Simulation summary

Task: estimate the GGA-PBE result for trigonal TiMoN2 in P-3m1 (P-3m1 ordered phase, 62% dissimilar pairs).
Answer: electronic density of states near the Fermi level (within about 0.4 eV) 0.404 states/eV per atom and energy per atom referenced to the Cc atomic arrangement -1.126 meV atom⁻¹

Q: What does r²SCAN give for cubic GaSb in Pa-3 (at p = 2 GPa)?
A: The electronic density of states near the Fermi level (within about 0.4 eV) is 0.110 states/eV per atom and the ΔH relative to the wurtzite (B4) phase is 85.29 meV atom⁻¹.

Task: estimate the LDA result for orthorhombic Ta3WS8 in Imm2 ((010) in-plane biaxial strain of +1.2%) (remark: doubtful).
Answer: electronic density of states near the Fermi level (within about 0.4 eV) 0.513 states/eV per atom

Q: What does GGA-PBE give for hexagonal Hf6AlSiC4 in P-6m2?
A: The electronic density of states near the Fermi level (within about 0.4 eV) is 0.258 states/eV per atom.

Q: What does GGA-PBE give for rhombohedral CoNi4Si10 in R-3m (at p = 6 GPa)?
A: The electronic density of states near the Fermi level (within about 0.4 eV) is 0.227 states/eV per atom.

Task: estimate the GGA-PBEsol result for T2-Mo5B2Si (at p = 15 GPa).
Answer: electronic density of states near the Fermi level (within about 0.4 eV) 0.584 states/eV per atom

Q: What does GGA-PBEsol give for tetragonal Tl6Sb5Bi in P-4m2 (remark: doubtful)?
A: The electronic density of states near the Fermi level (within about 0.4 eV) is 0.230 states/eV per atom.

Q: What does LDA give for monoclinic HfTaC2 in P2/m?
A: The electronic density of states near the Fermi level (within about 0.4 eV) is 0.261 states/eV per atom.

Q: What does PBE+D3(BJ) give for orthorhombic PdS2 in Pbca ((001)-plane biaxial strain: +2%, cell clamped out of plane)?
A: The electronic density of states near the Fermi level (within about 0.4 eV) is 0.233 states/eV per atom and the mean in-plane normal stress in the tension-positive convention is 4.467 GPa.

Q: What does GGA-PBEsol give for HfVO4 in Pc (+1% biaxial strain in the (001) plane)?
A: The electronic density of states near the Fermi level (within about 0.4 eV) is 0.358 states/eV per atom, the spin polarization P close to the Fermi level is 97.75 %, the maximum site-projected spin moment is 0.766 Bohr magnetons, the E(ε) − E(0) is 2.168 meV atom⁻¹ and the mean in-plane normal stress in the tension-positive convention is 3.570 GPa.

Q: What does LDA give for TaWMo2Se8 in P-6m2 (-2.4% biaxial strain in the (0001) plane)?
A: The electronic density of states near the Fermi level (within about 0.4 eV) is 0.228 states/eV per atom.

Task: estimate the LDA result for orthorhombic W2MoN3 in Imm2 (Imm2 ordered phase, 50% dissimilar pairs).
Answer: electronic density of states near the Fermi level (within about 0.4 eV) 0.534 states/eV per atom

Task: estimate the GGA-PBE result for trigonal Ru3IrCo3 in P3m1 (uniaxial [0001] strain of -1%).
Answer: electronic density of states near the Fermi level (within about 0.4 eV) 1.116 states/eV per atom, spin polarization P close to the Fermi level -13.55 %, maximum site-projected spin moment 1.718 Bohr magnetons, E(ε) − E(0) 1.690 meV atom⁻¹ and σ_uniaxial (tensile > 0) -3.929 GPa

Q: What does GGA-PBEsol give for orthorhombic Pt4GeSi3 in Cmc2_1 ((001)-plane biaxial strain: +1%, cell clamped out of plane)?
A: The electronic density of states near the Fermi level (within about 0.4 eV) is 0.264 states/eV per atom, the E(ε) − E(0) is 3.622 meV atom⁻¹ and the mean in-plane normal stress in the tension-positive convention is 3.916 GPa.

Q: What does r²SCAN give for Hf3Nb2O10 in I4/mmm (+2.4% biaxial strain in the (001) plane) (remark: doubtful: the average over energy may be far from the value at the Fermi level itself, and can even change the other way)?
A: The electronic density of states near the Fermi level (within about 0.4 eV) is 0.512 states/eV per atom.

Task: estimate the LDA result for trigonal Sn3ReS4Se4 in P3m1 (at p = 4 GPa).
Answer: electronic density of states near the Fermi level (within about 0.4 eV) 0.407 states/eV per atom